Compound  Space group  System  Functional  Cell volume per atom [Å³ per atom]
Mg11Ga18S36  P1  -  DFT-r2SCAN  23
Fe6Ga  R-3m  -  DFT-r2SCAN  12
orthorhombic Pd17Se14  Cmmm, orthorhombic  -  DFT-PBEsol  18
Ca3(AsO4)2  C2/c  -  DFT-r2SCAN  13
RbNa2Th2Mg4P4N2F  I4/mmm  -  r2SCAN+rVV10  20
monoclinic LiNi7Mo8O32  Pm, monoclinic  -  DFT-r2SCAN  12
Ba12Sr4Ca7BeMo8O48  Cm  -  DFT-HSE06  14
orthorhombic Ge3Ru2O10  Cmmm, orthorhombic  -  DFT-r2SCAN  10
triclinic Al4Sn3Ta3S20  P1, triclinic  -  DFT-r2SCAN  22
orthorhombic NiPdPb3  Pnma, orthorhombic  -  DFT-PBEsol  22
monoclinic Ga4Sb3S4  C2, monoclinic  non-spin-polarized  r2SCAN+D4  27
Ni3Be  I4/mmm  -  DFT-r2SCAN  10
rhombohedral La2NiGeO6  R-3, rhombohedral  -  r2SCAN+U  12
rhombohedral BeSn(BO3)2  R-3, rhombohedral  -  DFT-r2SCAN  8
orthorhombic La3Cu5  Pnma, orthorhombic  -  DFT-r2SCAN  21
orthorhombic Pt8Al  Cmmm, orthorhombic  -  DFT-r2SCAN  15
MgHf3C2N2  R-3m  -  DFT-r2SCAN  12
monoclinic Ca2HfTiO6  P21/c, monoclinic  -  DFT-r2SCAN  12
Na12Ce7O19(O2)  P1  -  DFT-r2SCAN  14
Fe(HSO4)(SO4)  P1  -  r2SCAN+U+rVV10  12
orthorhombic Sc4Cr5MoO24  P21212, orthorhombic  -  r2SCAN+rVV10  16
3R-YCuO2  -  -  optB86b-vdW  15
monoclinic CdZn2Cl5  C2/m, monoclinic  -  r2SCAN+rVV10  24
tetragonal TaNb38O40  P4, tetragonal  -  DFT-r2SCAN  12